Calculated properties

DFT (r2SCAN) run on ZnAl₂Se₄ (I4̄2m), tin at the aluminum position, 1 of 10 replaced finished: unit-cell parameter a = 5.502 angstrom, lattice parameter c = 11.35 angstrom, average distance from the dopant site to its 4 nearest neighbors = 2.714 angstrom, change in average atomic volume = 2.385 %